DFT results

## WMoCr (space group P3m1)
PET-OMat-S (machine-learned potential) results
compression modulus: 256 GPa

## LaPtSiGe (space group Amm2, #38)
PET-OMat-S (machine-learned potential) results
compression modulus: 103 GPa

## magnesium gallium tin arsenide (MgGa2SnAs4) (space group I-42m, #121)
r²SCAN results
compression modulus: 62 GPa

## arsenic monoxide (AsO) (space group P-1, #2)
rVV10 results
compression modulus: 40 GPa

## BaSrMgS2I2 (space group I4mm, #107)
HSE results
compression modulus: 33 GPa

## barium lanthanum iron oxide (Ba2LaFeO6) (space group Fm-3m, #225)
HSE results
remark: not the ground state
compression modulus: 133 GPa

## cobalt nickel boride (CoNiB2) (space group C2/m, #12)
r²SCAN results
compression modulus: 298 GPa

## Cs2TeI4 (space group I4/mmm, #139)
GGA-PBEsol results
compression modulus: 8 GPa